Computed values

1. NbW$_{4}$Mo (P3m1, trigonal): PET-OMat-S (machine-learned potential) compression modulus 268 GPa
2. Zn$_{2}$GeSiAs$_{4}$ (I$\bar{4}$2m, tetragonal): r²SCAN volume per atom 22.0 Å^3/atom